compound & space group & system & functional & remark & result \\
\hline
Ba2Ni3O8 & C2/m & - & hybrid DFT (HSE06) & - & calculated minimum direct band gap 2.457 eV \\
Hf₃P₂Sc & P4̄m2 & - & GAM & - & DOS within ~0.2 eV of E_F 0.569 states/eV per atom \\
Fe₂MnPd & Fm3̄m & - & rVV10 & - & DOS within ~0.2 eV of E_F 1.361 states/eV per atom; average v_F 1.894 10⁵ m/s; electron spin polarization in an energy window around E_F -15.57 %; largest local magnetic moment (spin contribution) 2.748 μB \\
Cu₂GaInPd₄ & I4/mmm & - & PET-OMat-S (machine-learned potential) & - & arithmetic mean of the Voigt and Reuss shear moduli 51.82 GPa; Young's modulus (Voigt–Reuss–Hill average) 138.5 GPa; C11 216.8 GPa; C12 84.51 GPa; C13 122.2 GPa; C33 175.8 GPa \\
Al₂Au₃PdZr₂ & P3m1 & - & MACE-MPA-0 (machine-learned potential) & - & lowest zone-centre optic mode frequency (negative when imaginary) 54.94 cm⁻¹ \\
PdSb₂Y & P4/nmm & - & hybrid DFT (HSE06) & - & calculated bandgap 0.0 eV \\
BaSiO3 & R-3m & +0.75% biaxial strain in the (0001) plane & SCAN & - & calculated minimum direct band gap 4.360 eV \\
H₆MgMn & P312 & - & PBEsol+SOC & not the ground state & largest local magnetic moment (spin contribution) 2.946 μB; largest absolute orbital contribution to an atom's magnetic moment 0.001 μB \\
Cl₂CrO₂Tl & Pmm2 & ferromagnetic configuration & r²SCAN+rVV10 & - & a-axis length 3.392 Å; unit cell dimension b 3.951 Å; lattice constant c 8.124 Å; density 5.479 g/cm³; mean nearest-neighbor separation 2.197 Å \\
Ba₃NbO₉TaZn & P3m1 & - & DFT (LDA) & doubtful: it includes the strain energy of another functional's geometry & formation energy -3.3 eV per atom \\
PtS₂Se₆Sn₃ & P2/m & - & MACE-MPA-0+D3(BJ) (machine-learned potential) & without LO-TO splitting & maximum zone-center phonon frequency (no LO-TO splitting) 308 cm⁻¹ \\
SnB2VO6 & R-3 & -2.4% uniaxial strain along [0001], other dimensions held & OFR2 & - & largest local magnetic moment (spin contribution) 1.002 μB \\